DFT results

With r2SCAN+U, we obtain for VWO5 in Pmn2_1 (remark: the magnetic order is undecided) a largest atomic moment of 0.68 μB, a magnetisation of 0.13 T and a lead of parallel spins over the best other order of 1 meV per magnetic atom.
Calculations on Mn3NbO8 in C2/m with HSE06 (remark: the magnetic order is undecided) yield a largest atomic moment of 3.28 μB, a magnetisation of 0.00 T and a lead of parallel spins over the best other order of -11 meV per magnetic atom.
Calculations on LiCa2NiN2 in P42/mnm with r2SCAN yield a largest atomic moment of 0.73 μB, a magnetisation of 0.13 T and a lead of parallel spins over the best other order of 2 meV per magnetic atom.
With r2SCAN, we obtain for WMn3B4 in P2_1/m a largest atomic moment of 2.56 μB, a magnetisation of 1.19 T, a size of the spin polarisation at Fermi level of 8 % and a lead of parallel spins over the best other order of 23 meV per magnetic atom.